Relaxed structures from a DFT study of randomly placed I atoms on Ta sites in Ta (Im-3m); 3.0 per 100 lattice sites

They can include metastable forms, forms that only their symmetry keeps from distorting, and reference structures, such as a clean host or a free molecule. Many lattices were held, and may come from another functional. Learned potentials proposed many of the starting structures, and made any amorphous part.

A periodic cell (6 I and 194 Ta atoms), relaxed in PBEsol with the lattice free:
200
Lattice="-3.2833 -6.5569 -13.1176 3.2671 -13.1268 6.5693 -14.7755 -1.6584 4.9287" pbc="T T T"
Ta -3.281 -6.565 -13.111
Ta -4.931 -8.203 -11.462
Ta -6.562 -9.841 -9.833
Ta -3.291 -9.842 -9.826
Ta -6.557 -6.565 -9.839
Ta -3.287 -6.567 -9.83
Ta -1.655 -14.762 -8.182
Ta -8.199 -11.488 -8.207
Ta -4.926 -11.482 -8.195
Ta -1.644 -11.478 -8.172
Ta -8.201 -8.202 -8.188
Ta -4.905 -8.192 -8.199
Ta -4.934 -4.922 -8.192
Ta -11.49 -8.185 -8.142
Ta -14.819 -8.143 -8.146
Ta -6.575 -16.405 -6.555
Ta -9.875 -13.179 -6.573
Ta -6.531 -13.172 -6.6
Ta -9.9 -9.808 -6.598
Ta -6.511 -9.799 -6.596
Ta -6.562 -6.568 -6.554
Ta -3.28 -6.555 -6.558
Ta -3.284 -16.405 -6.541
Ta -13.141 -13.152 -6.531
Ta -3.294 -13.126 -6.546
Ta -16.432 -9.856 -6.528
Ta -13.139 -9.848 -6.502
Ta -3.285 -9.842 -6.54
Ta -13.141 -6.595 -6.545
Ta -9.841 -6.561 -6.545
Ta -1.646 -18.051 -4.915
Ta -8.21 -18.023 -4.909
Ta -4.921 -18.037 -4.906
Ta -14.79 -14.785 -4.9
Ta -11.502 -14.777 -4.901
Ta -8.217 -14.795 -4.907
Ta -4.937 -14.775 -4.907
Ta -1.662 -14.757 -4.911
Ta -14.783 -11.502 -4.896
Ta -11.533 -11.497 -4.908
I -8.204 -11.476 -4.918
Ta -4.904 -11.488 -4.911
Ta -1.641 -11.487 -4.908
Ta -14.787 -8.211 -4.903
Ta -11.502 -8.213 -4.915
Ta -8.201 -8.186 -4.919
Ta -4.922 -8.199 -4.915
Ta -1.674 -8.221 -4.929
Ta -8.212 -4.931 -4.923
Ta -4.928 -4.915 -4.92
Ta -1.642 -4.912 -4.919
Ta -13.159 -16.414 -3.269
Ta -9.856 -16.409 -3.3
Ta -6.578 -16.408 -3.265
Ta -3.29 -16.404 -3.278
Ta -0.018 -16.408 -3.272
Ta -13.165 -13.129 -3.268
Ta -3.292 -13.132 -3.268
Ta -0.015 -13.123 -3.272
Ta -16.411 -9.861 -3.257
Ta -13.136 -9.856 -3.261
Ta -0.011 -9.85 -3.276
Ta -3.289 -9.849 -3.271
Ta -16.43 -6.59 -3.258
Ta -13.136 -6.567 -3.278
Ta -9.833 -6.591 -3.27
Ta -6.574 -6.564 -3.287
Ta -3.3 -6.557 -3.278
Ta -6.565 -3.29 -3.284
Ta -3.28 -3.282 -3.284
Ta -6.52 -19.662 -3.215
Ta -9.88 -19.6 -3.236
Ta -9.906 -13.173 -3.223
Ta -6.53 -13.152 -3.246
Ta -9.912 -9.815 -3.236
Ta -6.528 -9.812 -3.221
Ta -11.551 -18.081 -1.652
Ta -8.169 -18.093 -1.653
Ta -11.554 -14.747 -1.654
Ta -8.195 -14.741 -1.674
Ta -4.928 -11.489 -1.658
Ta -11.495 -4.934 -1.657
Ta -4.93 -4.94 -1.66
Ta -14.792 -18.064 -1.623
Ta -4.918 -18.036 -1.618
Ta -14.791 -14.776 -1.623
Ta -4.924 -14.776 -1.629
Ta -1.641 -14.781 -1.647
Ta -14.784 -11.499 -1.626
Ta -11.509 -11.494 -1.628
Ta -8.222 -11.487 -1.595
Ta -1.645 -11.493 -1.638
Ta -14.772 -8.217 -1.628
Ta -11.508 -8.207 -1.61
Ta -8.229 -8.199 -1.644
Ta -4.922 -8.192 -1.619
Ta -1.639 -8.2 -1.648
Ta -14.776 -4.929 -1.627
Ta -8.203 -4.932 -1.635
Ta -1.682 -4.924 -1.633
Ta -1.645 -1.64 -1.647
Ta -9.847 -3.288 -0.068
Ta -13.167 -19.689 0.037
Ta -13.179 -16.417 0.012
I -9.873 -16.41 0.037
Ta -6.547 -16.408 0.015
Ta -3.299 -16.408 0.005
Ta -0.015 -16.407 0.015
Ta -6.626 -13.164 -0.034
Ta -3.241 -13.169 -0.04
Ta -13.151 -13.136 0.011
Ta -9.87 -13.1 0.018
Ta -0.005 -13.132 0.009
Ta -13.144 -9.866 0.015
Ta -9.849 -9.859 -0.001
Ta 0 -9.854 0.003
Ta -6.616 -9.799 -0.025
Ta -3.243 -9.804 -0.044
Ta -13.152 -6.589 -0.033
Ta -9.855 -6.567 0.005
Ta -6.564 -6.577 0.002
Ta -3.293 -6.567 0.008
Ta -6.521 -3.354 -0.032
Ta -3.283 -3.284 -0.005
Ta -0.05 -3.249 0.045
Ta -0.064 -6.623 0.063
Ta -11.491 -4.92 1.51
I -8.065 -1.511 1.518
Ta -4.938 -14.795 1.641
Ta -1.654 -14.776 1.65
Ta 1.614 -14.753 1.638
I -4.922 -11.485 1.642
Ta -1.615 -11.494 1.637
Ta -14.843 -8.279 1.594
Ta -11.458 -8.262 1.607
Ta -4.933 -8.176 1.646
Ta -8.188 -5.005 1.636
Ta -14.827 -4.893 1.605
Ta -4.926 -4.922 1.639
Ta -1.651 -4.92 1.643
Ta -4.881 -1.64 1.635
Ta -11.558 -18.105 1.707
Ta -8.182 -18.094 1.705
Ta -11.557 -14.728 1.703
Ta -8.172 -14.727 1.695
Ta -11.512 -11.497 1.656
Ta -8.25 -11.488 1.655
Ta -8.219 -8.206 1.655
Ta -1.664 -8.218 1.657
Ta -13.15 -16.422 3.301
Ta -9.87 -16.411 3.317
Ta -6.58 -16.41 3.286
Ta -6.602 -13.156 3.337
Ta -3.258 -13.175 3.322
Ta -13.159 -13.134 3.309
Ta -9.861 -13.14 3.291
Ta -0.008 -13.136 3.283
Ta -13.147 -9.899 3.288
Ta -9.865 -9.859 3.296
Ta -6.624 -9.805 3.325
Ta -3.248 -9.799 3.322
Ta -0.008 -9.843 3.295
I -13.187 -6.621 3.266
Ta -9.854 -6.587 3.291
Ta -6.565 -6.57 3.295
Ta -3.288 -6.562 3.287
Ta -0.007 -6.567 3.282
Ta -13.158 -3.288 3.298
Ta -6.48 -3.311 3.312
I -9.996 -3.442 3.435
Ta -11.506 -14.778 4.929
Ta -8.233 -14.781 4.946
Ta -4.932 -14.773 4.895
Ta -1.636 -14.786 4.925
Ta -11.506 -11.506 4.938
Ta -8.239 -11.48 4.922
Ta -4.939 -11.485 4.944
Ta -1.625 -11.461 4.902
Ta 1.634 -11.493 4.934
Ta -8.243 -8.216 4.938
Ta -4.935 -8.214 4.92
Ta -1.62 -8.204 4.932
Ta -11.473 -8.26 4.972
Ta -8.146 -4.977 4.976
Ta -11.559 -4.993 5.08
Ta -6.643 -13.094 6.534
Ta -3.213 -13.051 6.484
Ta -9.867 -16.413 6.578
Ta -13.126 -13.154 6.586
Ta -9.877 -13.123 6.57
Ta -0.004 -13.125 6.565
Ta -13.145 -9.872 6.574
Ta -9.856 -9.873 6.597
Ta -6.583 -9.852 6.562
Ta -13.178 -6.614 6.634
Ta -11.501 -14.787 8.225
Ta -8.292 -14.753 8.206
Ta -11.511 -11.505 8.225
Ta -8.229 -11.496 8.211
Ta -9.88 -13.144 9.855

A periodic cell (6 I and 194 Ta atoms), relaxed in PBEsol with the lattice free:
200
Lattice="0.0089 -6.5583 -13.1229 -13.1259 -6.55 3.2854 -6.5743 13.1273 -6.5622" pbc="T T T"
Ta -8.243 4.89 -18.093
Ta -13.152 0.042 -16.374
Ta -9.84 0.024 -16.388
Ta -6.582 0.062 -16.416
Ta -13.128 3.295 -16.397
Ta -9.848 3.295 -16.396
Ta -6.569 3.259 -16.404
I -6.57 6.576 -16.37
Ta -18.022 -1.645 -14.776
Ta -14.776 -1.623 -14.759
Ta -8.232 -1.634 -14.76
I -4.919 -1.641 -14.771
Ta -18.008 1.703 -14.81
Ta -14.775 1.661 -14.757
Ta -11.487 1.658 -14.765
Ta -8.209 1.656 -14.762
Ta -4.917 1.684 -14.763
Ta -11.488 4.929 -14.761
Ta -11.48 -1.609 -14.742
Ta -8.257 4.886 -14.72
Ta -3.27 -6.553 -13.117
Ta -16.407 -3.259 -13.121
Ta -13.128 -3.266 -13.118
Ta -9.84 -3.278 -13.145
Ta -6.605 -3.328 -13.074
Ta -3.238 -3.31 -13.095
Ta -16.372 0.021 -13.114
Ta -13.136 0.039 -13.13
Ta -9.845 0.011 -13.123
Ta -3.229 0.041 -13.086
Ta -6.589 0.052 -13.095
Ta -16.412 3.3 -13.118
Ta -13.131 3.302 -13.127
Ta -9.857 3.28 -13.11
Ta -6.563 3.3 -13.122
Ta -9.849 6.576 -13.133
Ta -6.575 6.574 -13.097
Ta -14.72 -8.194 -11.478
Ta -11.478 -8.19 -11.484
Ta -8.2 -8.201 -11.478
Ta -4.912 -8.196 -11.478
Ta -11.537 -4.959 -11.538
Ta -8.166 -4.976 -11.509
Ta -14.766 -4.91 -11.483
Ta -4.916 -4.925 -11.479
Ta -1.659 -4.895 -11.51
Ta -4.894 -1.654 -11.477
Ta -14.773 -1.617 -11.475
Ta -11.548 -1.601 -11.531
Ta -8.166 -1.601 -11.522
Ta -14.774 1.666 -11.48
Ta -11.489 1.655 -11.488
Ta -8.201 1.661 -11.501
Ta -4.912 1.65 -11.487
Ta -14.781 4.935 -11.48
Ta -8.202 4.941 -11.478
Ta -4.924 4.93 -11.512
Ta -11.501 4.953 -11.493
Ta -8.211 8.214 -11.481
Ta -18 -1.661 -11.44
Ta -18.004 1.713 -11.431
Ta -9.826 -9.824 -9.851
I -9.858 -3.299 -9.865
Ta -6.496 -0.076 -9.916
Ta -9.911 0.018 -9.883
Ta -9.862 3.325 -9.916
Ta -6.52 3.356 -9.873
Ta -13.16 6.601 -9.857
Ta -13.119 -9.834 -9.838
Ta -9.841 -6.59 -9.842
Ta -6.56 -6.559 -9.839
Ta -3.309 -6.559 -9.84
Ta -13.123 -6.547 -9.847
Ta -16.394 -3.281 -9.829
Ta -13.161 -3.271 -9.845
Ta -6.521 -3.283 -9.844
Ta -3.269 -3.283 -9.841
Ta -16.412 0.021 -9.835
Ta -13.135 0.007 -9.848
Ta -3.269 0.007 -9.848
Ta -16.403 3.315 -9.821
Ta -13.129 3.297 -9.847
Ta -3.287 3.29 -9.838
Ta -9.854 6.574 -9.839
Ta -6.556 6.582 -9.841
Ta -6.572 9.847 -9.837
I -8.065 1.518 -8.314
Ta -11.528 4.991 -8.272
Ta -14.755 -8.188 -8.199
Ta -11.481 -8.188 -8.198
Ta -8.201 -8.187 -8.196
Ta -11.531 -4.968 -8.157
Ta -8.168 -4.965 -8.165
Ta -14.754 -4.897 -8.187
Ta -4.917 -4.921 -8.203
Ta -1.686 -4.866 -8.157
Ta -8.157 -1.659 -8.157
Ta -14.773 -1.629 -8.196
Ta -11.517 -1.606 -8.179
Ta -4.914 -1.646 -8.202
Ta -1.631 -1.635 -8.206
Ta -11.566 1.638 -8.209
Ta -4.887 1.637 -8.205
Ta -18.059 1.656 -8.193
Ta -14.771 1.653 -8.231
Ta -14.778 4.935 -8.204
Ta -4.919 4.929 -8.2
Ta -18.077 4.952 -8.211
Ta -8.187 5.023 -8.224
Ta -11.488 8.221 -8.192
Ta -8.214 8.209 -8.197
Ta -4.963 8.208 -8.202
Ta -13.117 -9.79 -6.561
Ta -9.843 -6.546 -6.561
Ta -13.128 -3.283 -6.561
Ta -6.559 -3.286 -6.567
Ta -3.288 -3.263 -6.551
Ta 0.005 -3.282 -6.565
Ta -16.452 -0.032 -6.598
Ta -13.094 -0.01 -6.582
Ta -3.276 -0.007 -6.57
Ta -16.468 3.331 -6.594
Ta -13.147 3.346 -6.603
Ta -3.276 3.269 -6.562
Ta -16.419 6.578 -6.562
Ta -13.148 6.592 -6.567
Ta -6.565 6.571 -6.554
Ta -9.862 9.845 -6.573
Ta -6.566 9.855 -6.561
Ta -13.135 -6.56 -6.544
Ta -6.543 -6.57 -6.545
Ta -9.844 -3.281 -6.522
Ta -9.867 -0.088 -6.547
Ta -6.506 -0.035 -6.492
Ta -6.474 3.306 -6.535
Ta -9.856 6.606 -6.55
I -9.98 3.467 -6.435
Ta -11.47 -8.19 -4.92
Ta -14.764 -4.916 -4.914
Ta -11.487 -4.915 -4.921
Ta -8.199 -4.913 -4.919
Ta -4.914 -4.913 -4.923
Ta -14.768 -1.663 -4.921
Ta -4.897 -1.666 -4.907
Ta -11.495 -1.645 -4.906
Ta -8.198 -1.644 -4.911
Ta -1.633 -1.641 -4.917
I -14.786 1.647 -4.907
Ta -11.473 1.596 -4.876
Ta -8.2 1.624 -4.884
Ta -4.92 1.631 -4.921
Ta -18.053 4.936 -4.924
Ta -4.923 4.918 -4.923
Ta -14.784 4.984 -4.919
Ta -8.141 4.978 -4.868
Ta -14.778 8.227 -4.923
Ta -11.495 8.217 -4.909
Ta -8.225 8.232 -4.931
Ta -4.93 8.214 -4.922
Ta -11.581 5.011 -4.836
Ta -9.84 -6.555 -3.273
Ta -13.12 -6.546 -3.27
Ta -13.126 -3.273 -3.283
Ta -9.843 -3.285 -3.275
Ta -6.562 -3.277 -3.274
Ta -3.272 -3.272 -3.282
Ta -9.847 0.003 -3.28
Ta -6.565 -0.011 -3.272
Ta -3.278 0.003 -3.279
Ta -6.613 3.236 -3.334
Ta -3.226 3.225 -3.316
Ta -16.459 3.333 -3.254
Ta -16.427 6.579 -3.282
Ta -16.454 -0.034 -3.227
Ta -13.096 -0.042 -3.236
Ta -13.106 3.332 -3.233
Ta -9.854 3.297 -3.246
Ta -14.751 -4.929 -1.648
Ta -11.484 -4.91 -1.629
Ta -8.206 -4.907 -1.636
Ta -11.466 -1.652 -1.627
Ta -14.762 -1.637 -1.638
Ta -8.213 -1.632 -1.645
Ta -4.933 -1.635 -1.637
Ta -1.639 -1.645 -1.64
Ta -11.492 1.648 -1.64
Ta -8.214 1.643 -1.641
Ta -4.922 1.605 -1.637
Ta -1.639 1.637 -1.644
Ta -14.768 1.667 -1.625
Ta -13.124 -6.551 0.004
Ta -13.124 -3.276 0.01
Ta -9.849 -3.276 0.001
Ta -6.566 -3.267 0.01
Ta -13.14 -0.004 -0.017
Ta -9.848 0.006 -0.002
Ta -6.559 -0.012 -0.016
Ta -16.364 0.054 -0.043
Ta -11.485 -4.907 1.643
Ta -13.122 -6.553 3.237

A periodic cell (6 I and 194 Ta atoms), relaxed in PBEsol with the lattice free:
200
Lattice="0.0043 -6.551 13.1282 -0.0015 -13.1335 -6.5798 16.4055 -0.0007 0.005" pbc="T T T"
Ta 9.839 -13.124 -6.571
Ta 4.899 -11.451 -4.956
Ta 1.634 -11.484 -4.933
Ta 8.203 -11.496 -4.933
Ta 11.493 -11.479 -4.937
Ta 14.768 -11.492 -4.92
Ta 0 -13.134 -3.294
Ta 3.234 -13.089 -3.255
Ta 13.129 -13.128 -3.29
Ta 6.565 -13.028 -3.321
Ta 9.867 -13.041 -3.304
Ta 3.272 -9.874 -3.292
Ta 0.007 -9.845 -3.294
Ta 6.559 -9.849 -3.291
Ta 9.845 -9.849 -3.293
Ta 13.123 -9.848 -3.289
Ta 9.87 -6.656 -3.268
I 3.266 -6.585 -3.28
Ta 13.12 -6.574 -3.286
Ta 16.371 -6.569 -3.286
Ta 6.57 -6.612 -3.232
Ta 1.633 -14.766 -1.662
Ta 14.77 -14.77 -1.654
Ta 4.912 -11.482 -1.658
Ta 11.493 -11.488 -1.651
Ta 14.774 -11.49 -1.657
Ta 4.9 -14.762 -1.63
Ta 11.577 -14.743 -1.622
Ta 1.626 -11.472 -1.634
Ta 8.214 -11.446 -1.636
Ta 1.593 -8.26 -1.596
Ta 4.952 -8.255 -1.593
Ta 8.203 -8.204 -1.644
Ta 11.491 -8.218 -1.636
Ta 14.767 -8.206 -1.649
Ta 11.531 -4.988 -1.611
Ta 1.581 -4.899 -1.624
Ta 4.96 -4.892 -1.613
Ta 8.197 -4.946 -1.596
Ta 14.765 -4.92 -1.639
I 8.073 -14.629 -1.497
Ta 3.221 -3.336 -0.051
Ta 0.005 -16.402 -0.019
Ta 13.134 -16.408 -0.006
Ta 0.002 -13.139 -0.021
Ta 3.276 -13.131 -0.013
Ta 9.919 -13.075 0.043
Ta 13.144 -13.117 0.004
Ta 6.583 -9.861 0.014
Ta 9.843 -9.852 0
Ta 16.392 -9.862 0.015
Ta 3.282 -9.84 -0.006
Ta 13.118 -9.84 -0.012
Ta 0.001 -6.562 0.002
Ta 3.272 -6.561 0.03
Ta 6.543 -6.585 -0.008
Ta 9.843 -6.571 -0.007
Ta 13.163 -6.606 -0.007
Ta 6.597 -3.304 -0.028
Ta 9.849 -3.281 0.001
Ta 13.138 -3.282 0.002
Ta 16.392 -3.268 0.014
Ta 0.007 -0.003 -0.001
Ta 9.87 -16.43 0.071
Ta 6.484 -13.042 0.078
Ta 1.641 -14.764 1.629
Ta 4.915 -14.766 1.641
Ta 11.492 -14.769 1.631
Ta 14.77 -14.772 1.63
Ta 1.641 -11.493 1.629
Ta 8.206 -11.478 1.644
Ta 14.779 -11.492 1.63
Ta 1.64 -8.208 1.64
Ta 4.93 -8.209 1.641
Ta 8.208 -8.203 1.641
Ta 11.477 -8.208 1.647
Ta 14.765 -8.202 1.644
Ta 4.907 -4.96 1.633
Ta 11.564 -4.999 1.57
Ta 1.635 -4.919 1.645
Ta 8.141 -4.949 1.61
Ta 14.775 -4.922 1.642
Ta 1.614 -1.638 1.642
I 4.877 -1.631 1.622
Ta 8.219 -1.607 1.568
Ta 11.531 -1.58 1.619
Ta 14.767 -1.639 1.644
Ta 8.206 -14.768 1.67
Ta 4.886 -11.459 1.665
Ta 11.507 -11.47 1.656
I 9.981 -3.416 3.171
Ta 0.011 -16.407 3.266
Ta 3.278 -16.402 3.261
Ta 6.561 -16.403 3.268
Ta 9.838 -16.398 3.271
Ta 13.132 -16.397 3.27
Ta 3.276 -13.127 3.263
Ta 6.561 -13.128 3.273
Ta 9.856 -13.124 3.274
Ta 13.126 -13.124 3.277
Ta 16.402 -13.126 3.27
Ta 9.841 -9.857 3.282
Ta 13.131 -9.855 3.28
Ta 0.01 -9.841 3.276
Ta 3.273 -9.846 3.275
Ta 6.56 -9.841 3.279
Ta 0.002 -6.56 3.274
Ta 3.275 -6.559 3.29
Ta 6.567 -6.561 3.28
Ta 9.85 -6.592 3.277
Ta 13.133 -6.573 3.287
Ta 6.51 -3.364 3.319
Ta 0.013 -3.276 3.284
Ta 3.228 -3.309 3.322
Ta 13.168 -3.277 3.283
Ta 1.63 -18.026 4.883
Ta 4.927 -18.041 4.901
Ta 8.216 -18.032 4.897
Ta 11.478 -18.046 4.908
Ta 14.773 -18.045 4.912
Ta 1.633 -14.759 4.913
Ta 4.896 -14.788 4.885
Ta 8.208 -14.772 4.911
Ta 11.51 -14.781 4.893
Ta 14.776 -14.752 4.919
Ta 1.641 -11.485 4.914
Ta 4.913 -11.483 4.91
Ta 8.201 -11.487 4.884
Ta 11.488 -11.484 4.919
Ta 14.774 -11.484 4.922
Ta 1.643 -8.204 4.916
Ta 4.898 -8.188 4.897
Ta 8.203 -8.205 4.917
Ta 11.498 -8.197 4.907
Ta 14.78 -8.21 4.924
Ta 1.627 -4.927 4.932
Ta 4.923 -4.92 4.925
Ta 14.767 -4.917 4.923
Ta 8.203 -4.994 4.953
Ta 11.532 -4.957 4.996
Ta 3.22 -19.63 6.488
Ta 6.569 -19.632 6.518
Ta 6.584 -16.413 6.535
Ta 16.391 -16.42 6.542
Ta 6.489 -13.202 6.487
Ta 9.923 -13.176 6.51
Ta 3.276 -13.125 6.517
Ta 13.139 -13.134 6.549
Ta 6.532 -9.768 6.508
Ta 9.87 -9.818 6.479
Ta 13.173 -19.644 6.564
Ta 3.279 -16.4 6.554
Ta 9.848 -16.397 6.551
Ta 13.123 -16.401 6.565
Ta 16.401 -13.117 6.568
Ta 3.275 -9.839 6.559
Ta 13.135 -9.848 6.561
Ta 16.392 -9.828 6.551
Ta 0.01 -6.555 6.561
Ta 3.276 -6.557 6.563
Ta 6.54 -6.558 6.565
Ta 9.848 -6.559 6.564
Ta 13.163 -6.558 6.565
Ta 3.28 -3.274 6.56
Ta 6.525 -3.342 6.612
I 8.095 -11.603 8.041
Ta 1.593 -14.805 8.143
Ta 4.904 -11.436 8.145
Ta 11.535 -8.159 8.134
Ta 4.957 -14.796 8.164
Ta 8.204 -14.801 8.191
Ta 11.494 -14.765 8.202
Ta 14.771 -14.765 8.204
Ta 11.567 -11.511 8.182
Ta 14.772 -11.479 8.208
Ta 1.59 -11.44 8.158
Ta 1.638 -8.205 8.203
Ta 4.922 -8.193 8.194
Ta 14.768 -8.193 8.207
Ta 8.188 -8.121 8.179
Ta 1.645 -4.911 8.2
Ta 4.906 -4.931 8.223
Ta 8.203 -4.919 8.211
Ta 11.498 -4.918 8.219
Ta 14.777 -4.907 8.206
Ta 0.01 -9.839 9.838
Ta 3.272 -9.805 9.841
Ta 13.165 -9.834 9.844
Ta 3.276 -6.551 9.834
Ta 6.567 -6.555 9.845
Ta 16.407 -6.557 9.849
Ta 9.849 -6.527 9.845
Ta 13.137 -6.544 9.841
Ta 6.473 -9.822 9.856
I 9.993 -9.69 9.97
Ta 1.637 -8.2 11.476
Ta 4.908 -8.185 11.463
Ta 8.144 -8.158 11.52
Ta 14.776 -8.195 11.485
Ta 11.572 -8.108 11.564
